First-principles data

HISS gives substitutional tin (Sn_Ga) with additional hydrogen near the a-SiO₂/a-InGaZnO₄ heterointerface (0.2 angstroms inside the InGaZnO₄ (amorphous) from interface 1) (remark: one site in one model; one charge is only metastable; the glass itself may hold the carrier; the same calculation in HSE06 missed its lab check) a +2/0 trap level above the valence band edge of amorphous InGaZnO₄ of 3.97 eV.
TASK gives interstitial H near the interface of amorphous Al2O3 on amorphous InGaZnO4 (1.7 Å into the amorphous InGaZnO4 from interface 1, bonded to 1 O at charge +1, bonded to 2 In at charge -1) (remark: one site in one model; the glass itself may hold the carrier; its depth differs with its charge; the same calculation in HSE06 missed its lab check) a +1/-1 trap level above the valence band edge of amorphous InGaZnO₄ of 2.19 eV.